Calculated properties

Crystal & Space group & System & expt. & Method & Remark & Result \\
\hline
TiRu3Al6 & Amm2 & (010)-plane biaxial strain: +2%, cell clamped out of plane & - & r²SCAN & - & DOS within ~0.2 eV of E_F 0.362 states/eV per atom; strain-induced change in total energy 13.32 meV/atom; mean in-plane normal stress in the tension-positive convention 7.148 GPa \\
PdCuSn8 & C222 & uniaxial strain ε = -2.4% along [100] & - & GGA-PBE & - & DOS within ~0.2 eV of E_F 0.412 states/eV per atom; applied uniaxial stress (σ > 0 for tension) -0.984 GPa \\
CuIn4 & Ccce & - & - & MS2 & - & DOS within ~0.2 eV of E_F 0.380 states/eV per atom \\
face-centered cubic Ti & - & - & Ti (P63/mmc): shear modulus 42 GPa (293 K); Ti (hcp, P63/mmc): Young's modulus 116 GPa & revPBE & - & DOS within ~0.2 eV of E_F 1.758 states/eV per atom; mean carrier speed at the Fermi energy 3.284 10⁵ m/s; shear modulus (VRH average) 37.72 GPa; Young's modulus (Voigt–Reuss–Hill average) 100.8 GPa; C11 128.6 GPa; C12 89.26 GPa \\
SrCuSb & P63/mmc & (0001)-plane biaxial strain: +3%, cell clamped out of plane & - & GGA-PBEsol & - & DOS within ~0.2 eV of E_F 0.042 states/eV per atom; strain-induced change in total energy 20.65 meV/atom \\
Cu6GaSn & Pmm2 & biaxially strained by +0.8% in the (001) plane & - & GGA-PBEsol & doubtful: the k-mesh, or the interpolation on it, may be too coarse & DOS within ~0.2 eV of E_F 0.291 states/eV per atom \\
hexagonal close-packed La & - & biaxially strained by +0.8% in the (0001) plane & - & revPBE+D3(BJ) & - & DOS within ~0.2 eV of E_F 1.784 states/eV per atom; mean carrier speed at the Fermi energy 3.809 10⁵ m/s; strain-induced change in total energy 1.022 meV/atom; mean in-plane normal stress in the tension-positive convention 0.400 GPa \\
Fe & Fm-3m & - & Fe (Im-3m): Young's modulus 210 GPa (welded); Fe (α, Im-3m): shear modulus 80 GPa (298 K) & GGA-PBEsol & doubtful & DOS within ~0.2 eV of E_F 1.626 states/eV per atom; mean carrier speed at the Fermi energy 3.751 10⁵ m/s; shear modulus (VRH average) 191.9 GPa; Young's modulus (Voigt–Reuss–Hill average) 479.9 GPa; C11 473.3 GPa; C12 243.4 GPa \\
Pd2InAl3 & Fmm2 & - & - & vdW-DF-cx & - & DOS within ~0.2 eV of E_F 0.405 states/eV per atom \\
Al2AsN & P4/mmm & uniaxial strain ε = -3% along [100] & - & LDA (VWN) & - & DOS within ~0.2 eV of E_F 0.146 states/eV per atom \\
NbMo2 & P-3m1 & +4.5% shear strain between [1-100] and [0001] & - & GGA-PBE & - & DOS within ~0.2 eV of E_F 0.561 states/eV per atom; strain-induced change in total energy 11.79 meV/atom; shearing stress (τ) 5.155 GPa \\
Sn2GeO2 & I-4m2 & - & - & LDA & doubtful & DOS within ~0.2 eV of E_F 0.306 states/eV per atom \\
SnMoS2Se2 & R3m & - & - & r²SCAN+rVV10 & - & DOS within ~0.2 eV of E_F 0.216 states/eV per atom \\
Mo & Im-3m & - & - & WC+SOC & - & DOS within ~0.2 eV of E_F 0.619 states/eV per atom; mean carrier speed at the Fermi energy 8.005 10⁵ m/s \\
Ba2ZrTiSe6 & Pmm2 & at p = 3 GPa & - & LDA & doubtful: the k-mesh, or the interpolation on it, may be too coarse & DOS within ~0.2 eV of E_F 0.175 states/eV per atom \\
D022-TiGa3 & I4/mmm & - & - & LDA & - & DOS within ~0.2 eV of E_F 0.359 states/eV per atom; mean carrier speed at the Fermi energy 5.492 10⁵ m/s \\
NbNiSi & F-43m & -2.25% biaxial strain in the (111) plane & - & LDA (VWN) & - & DOS within ~0.2 eV of E_F 0.882 states/eV per atom; mean carrier speed at the Fermi energy 3.221 10⁵ m/s \\
Li3Ag3PAs & P3m1 & at 5 GPa & - & GGA-PBEsol & - & DOS within ~0.2 eV of E_F 0.055 states/eV per atom \\
MoRu5 & Cm & - & - & r²SCAN & - & DOS within ~0.2 eV of E_F 0.837 states/eV per atom \\
MoO2 & P42/mnm & in the unit cell of VO2 & - & LDA & - & DOS within ~0.2 eV of E_F 0.392 states/eV per atom \\
ZnGeS2 & P4mm & on the lattice of ZnSnS2 & - & r²SCAN & doubtful & DOS within ~0.2 eV of E_F 0.087 states/eV per atom \\
WNbC2 & R-3m & - & - & SCAN & - & DOS within ~0.2 eV of E_F 0.423 states/eV per atom \\
Li2GeCrS6 & R3 & - & - & GGA-PBE & doubtful & DOS within ~0.2 eV of E_F 0.209 states/eV per atom \\
ScBN2 & Cmm2 & in the unit cell of AlBN2 & - & optB88-vdW & - & DOS within ~0.2 eV of E_F 0.198 states/eV per atom; mean carrier speed at the Fermi energy 5.081 10⁵ m/s \\
TiNi2Cu & Fm-3m & - & - & GGA-PBEsol & - & DOS within ~0.2 eV of E_F 0.915 states/eV per atom; mean carrier speed at the Fermi energy 3.335 10⁵ m/s \\
Ta3NbC4 & Pmmm & -0.75% uniaxial strain along [001] & - & GGA-PBEsol & doubtful: the k-mesh, or the interpolation on it, may be too coarse & DOS within ~0.2 eV of E_F 0.318 states/eV per atom \\
AlNi & R-3m & - & - & GGA-PBE & - & DOS within ~0.2 eV of E_F 0.392 states/eV per atom; mean carrier speed at the Fermi energy 6.418 10⁵ m/s \\
Zr2VRu3Si3 & Amm2 & - & - & GGA-PBE & - & DOS within ~0.2 eV of E_F 0.624 states/eV per atom; spin polarization near E_F 21.48 %; maximum local spin moment 0.978 Bohr magnetons \\
Rh & Fm-3m & - & - & r²SCAN & - & DOS within ~0.2 eV of E_F 1.284 states/eV per atom; mean carrier speed at the Fermi energy 6.235 10⁵ m/s \\
α-CTa2 & P-3m1 & - & - & r²SCAN & - & DOS within ~0.2 eV of E_F 0.217 states/eV per atom; mean carrier speed at the Fermi energy 5.190 10⁵ m/s \\
NiAs-type PtBi & P63/mmc & at 3 GPa & - & rev-vdW-DF2 & - & DOS within ~0.2 eV of E_F 0.472 states/eV per atom; mean carrier speed at the Fermi energy 8.830 10⁵ m/s \\
ZrLiPb2 & P4/nmm & - & - & LAK & - & DOS within ~0.2 eV of E_F 0.491 states/eV per atom \\